Simulation summary

With harmonic transition-state theory on optB88-vdW//rev-vdW-DF2, we obtain for the reaction CH3OH* → CH3* + OH* on Ru(10-15) precovered with 1.2 dmpd per nm² (1.69 nm² cell, dmpd: 2,4-dimethylpentadienyl) (remark: the same calculation in rev-vdW-DF2 missed its lab check on clean surfaces' barriers) a log10 k_fwd (s⁻¹) at 200 °C of 0.0, a log10 k_fwd (s⁻¹) at 300 °C of 2.4, a log10 k_fwd (s⁻¹) at 400 °C of 4.1, a log10 kb (s⁻¹ per site, unit coverages) at 300 °C of -9.5 and a log10 of the reactive uptake coefficient at 300 °C, excluding site blocking by the layer of -5.6.

Calculations on the dissociation of adsorbed Ir(CH2CHCH2)3 into adsorbed Ir(CH2CHCH2)2(CH2CHCH) and H on O-precovered Ir(111) (5.0 O atoms per nm²) (in-plane cell area 1.61 nm²) with harmonic transition-state theory on rev-vdW-DF2 (remark: this method missed its lab check on clean surfaces' barriers; the barrier may be far too high, as the top wasn't joined to the reactant; the barrier may be too low, as DFT didn't follow the whole path; no saddle, as the path falls straight to the products; may be too fast, as any rise to the separated fragments isn't counted) yield a log10 k_fwd (s⁻¹) at 200 °C of 10.0, a log10 k_fwd (s⁻¹) at 300 °C of 10.5 and a log10 k_fwd (s⁻¹) at 400 °C of 10.8.

Calculations on the reaction Co(tmeda)Cl2* → CoCl2* + tmeda* on Si-terminated CoSi2(111) (tmeda: tetramethylethylenediamine) with harmonic transition-state theory on r²SCAN+rVV10//rev-vdW-DF2 (remark: the same calculation in rev-vdW-DF2 missed its lab check on barriers) yield a log10 k_fwd (s⁻¹) at 200 °C of 4.1, a log10 k_fwd (s⁻¹) at 300 °C of 5.7 and a log10 k_fwd (s⁻¹) at 400 °C of 6.9.

Calculations on the reaction CH3CH(CH3)OH* → CH3CH(CH3)O* + H* on Rh(111) precovered with 1.3 hfac per nm² (1.57 nm² cell, hfac: hexafluoroacetylacetonate) with harmonic transition-state theory on optB88-vdW//rev-vdW-DF2 (remark: the same calculation in rev-vdW-DF2 missed its lab check on clean surfaces' barriers; the barrier may be too high, as the path starts above the reactants' lowest state; may be too fast, as any rise to the separated fragments isn't counted) yield a log10 k_fwd (s⁻¹) at 200 °C of 3.2, a log10 k_fwd (s⁻¹) at 300 °C of 5.0 and a log10 k_fwd (s⁻¹) at 400 °C of 6.3.

Calculations on the reaction MoH2Cp2* → MoH2(cyclo[CCHCHCHCH])(Cp)* + H* on Mo(321) precovered with 10.8 NH per nm² (1.67 nm² cell) with harmonic transition-state theory on RPBE//rev-vdW-DF2 (remark: a pose with a barely broken bond is lower; an adsorbed state may be short-lived; may be too fast, as any rise to the separated fragments isn't counted; the reactant is unbound in this method, so this means little) yield a log10 k_fwd (s⁻¹) at 200 °C of -17.1, a log10 k_fwd (s⁻¹) at 300 °C of -12.1 and a log10 k_fwd (s⁻¹) at 400 °C of -8.6.

Calculations on the reaction C2H2* → CHC* + H* on Al-terminated NiAl(100) with harmonic transition-state theory on rev-vdW-DF2 (remark: this method missed its lab check on barriers) yield a log10 k_fwd (s⁻¹) at 200 °C of -0.4, a log10 k_fwd (s⁻¹) at 300 °C of 2.0, a log10 k_fwd (s⁻¹) at 400 °C of 3.7, a log10 kb (s⁻¹ per site, unit coverages) at 300 °C of 5.0 and a log₁₀ of the surface reaction probability per collision from the gas phase at 300 °C of 0.0.